DFT results

Task: estimate the r2SCAN meta-GGA result for Ge in place of Si at the interface of TiSi(001) on Si(111) (1.95×10¹⁴ per cm²) (remark: the contact is strongly strained; an idealized interface; this method failed its lab check).
Answer: segregation energy (from the interior of Si) -0.09 eV, segregation energy (from the interior of TiSi) -0.31 eV and partition energy (inside TiSi less inside Si) 0.21 eV